{"formula": "single adatom of Mo at a step of type A (square microfacet) on Co(0001)", "xc": "transition-state theory on RPBE", "remark": "the same calculation in r2SCAN+rVV10 missed its lab check on barriers; a lower route may have been missed; functionals disagree on its spin", "Γ_hop per path for step descent at 25 °C [s⁻¹]": 1.1, "Γ_hop per path for step descent at 100 °C [s⁻¹]": 390, "Γ_hop per path for step descent at 250 °C [s⁻¹]": 300000, "Γ_hop per path for step descent at 400 °C [s⁻¹]": 1.2e+07}
{"formula": "third transition state in the aqueous cleavage of the Ge-Ge bond of Ge(OH)2-Ge on an edge of a ten-atom cage cut from germanium and capped with H, as on a (100) face (a cluster model of germanium) by HF", "case": "3 further explicit waters, etchant at 1 mol/L, associative path; at this point: H transfer", "xc": "B3LYP-D4/C-PCM", "Ge(central)–Ge(leaving) bond length [Å]": 4.229, "imaginary frequency magnitude [cm^-1]": 605}
{"formula": "amorphous 1:1:4 indium-gallium-zinc oxide", "case": "O atom (neighbours Zn at 2.05 Å (which has 5 O), Zn at 2.05 Å (4 O), In at 2.15 Å (5 O), In at 2.22 Å (4 O); 2.39 Å from the defect) at an O vacancy (charge +1; the missing O was bonded to 2 In and 2 Zn; nearest metals In at 1.7 Å, Zn at 2.0 Å, Zn at 2.3 Å, Ga at 3.0 Å and In at 3.1 Å)", "xc": "LAK on r²SCAN geometries", "remark": "a learned potential made the glass; this form is never the stable one in HSE06", "s contribution to the local spin moment in the PAW sphere [electrons]": 0.005, "p-electron spin moment of the atom within its PAW sphere [electrons]": 0.059}
{"formula": "clean monoclinic HfO₂(-111)", "case": "ordered monolayer of the carboxylic acid C12H24O2 (R-COOH → RCOO* + H*, R = undecyl, H* on a surface anion), 2.29 molecules/nm², 1 per cell", "xc": "BEEF-vdW on rev-vdW-DF2 geometries", "remark": "this kind of calculation missed its lab check; such changes were mostly too negative", "surface-dipole contribution to the work function change on coating (vacuum-level step, no band bending) [eV]": -1.38}
{"formula": "AlN", "sg": "P6₃mc, #186", "case": "Ca_Al at the (11-20) prismatic stacking fault, displacement vector 1/2[1-101], charge state -1", "xc": "r2SCAN", "net atomic charge of Ca from Bader analysis, site nearest the fault plane [e]": 1.44, "d_NN(Ca), site closest to fault plane [Å]": 2.182, "calcium Bader net charge away from the fault (bulk-like site) [e]": 1.41, "Ca nearest-neighbour distance far from the fault plane [Å]": 2.195}
{"formula": "MoAl₅", "sg": "P6₃22, #182", "xc": "optB88-vdW//rev-vdW-DF2", "remark": "not checked against measurements", "harmonic formation free energy at 200 °C [eV/atom]": -0.211, "harmonic formation free energy at 300 °C [eV/atom]": -0.206, "harmonic formation free energy at 400 °C [eV/atom]": -0.201}
{"formula": "gas-phase reaction Si(CH3)3(N(CH3)2) + Si(OOH)(OSiH3)3 → Si(CH3)3(OOSi(OSiH3)3) + HN(CH3)2", "case": "second reactant: a molecular model of a hydroperoxide; surface modeled: silica", "xc": "ωB97X-D3(BJ)", "distance between the Si and N atoms of the reacting bond in the first reactant [Å]": 1.74, "MBO of the reacting Si–N bond in reactant 1": 1.07, "q_Hirshfeld(Si) in the first reactant [e]": 0.41, "length of the reacting H–O bond in the second reactant [Å]": 0.97, "H-O Mayer BO (reacting bond, reactant 2)": 0.96}
{"formula": "fcc Ir(111) with an O coverage of 7.8 atoms/nm², randomly deposited and annealed", "case": "2-sample average, 102 Å² lateral cell", "xc": "r2SCAN", "mean Ir-O bond length between added atoms and substrate [Å]": 2.04}
{"formula": "uncovered (110) face of tungsten", "case": "C atom (bonded to H, 2 C and Ru; C-C 1.41 to 1.43 Å, C-Ru 2.32 Å; one of 2 alike) of intact adsorbed Ru(EtCp)2, surface coverage 0.88 nm⁻²", "xc": "r²SCAN+rVV10", "remark": "partly dissociated, with a bond stretched by over 18%", "C-H bond distance [Å]": 1.08, "height along the surface normal, measured from the adsorbate-free slab's topmost heavy atom [Å]": 3.9}
{"formula": "gas-phase reaction AlFI2 → AlFI + I", "xc": "a collision-limit estimate on r²SCAN-D4//PBE0-D3(BJ) with Lindemann falloff", "remark": "not checked against measurements", "log10 of the upper-bound rate coefficient in s⁻¹ (300 °C, 100 Pa N₂ buffer gas)": -15.8}
{"formula": "the aqueous cleavage of the In-O bond of InF2(H2O)-OIn(OH)2(H2O) (a cluster model of In2O3) by OH⁻", "case": "3 further explicit waters, etchant at 1 mol/L, hydrolysis", "xc": "ωB97M-V/SMD//B3LYP-D4", "remark": "this method missed its lab check; includes the metal's uptake of water; the metal may hold too few waters; forms with a further bridge, which can be much lower, were left out", "electronic energy of the pre-reaction complex with respect to the separated reactants [kJ mol⁻¹]": -192.0, "TS electronic energy relative to free reactants (In-O bond breaking) [kJ mol⁻¹]": -147.6, "relative electronic energy of the product complex (separated reactants set to zero) [kJ mol⁻¹]": -151.4}
{"formula": "gas-phase dissociation RhCp(CO)(PMe3)⁺ → RhCp(PMe3) + CO⁺", "xc": "ωB97M-V//ωB97X-D3(BJ)", "remark": "not checked against measurements; a ground state's spin is unsure", "ΔE_diss(0 K) [eV]": 10.26}